Simulation summary

## AlBN2 [P3m1], at 5 GPa
DD-r²SCANH results
calculated smallest direct gap: 7.481 eV

## monoclinic Cu2MgSiSe2Te2 [#5]
hybrid DFT (HSE06) results
calculated smallest direct gap: 1.801 eV
hole mass (harmonic mean over directions): 0.344 m_e